DFT results

r²SCAN predicts that BeAg2GeS4 (I-4) has an electron effective mass m* of 0.24 mₑ.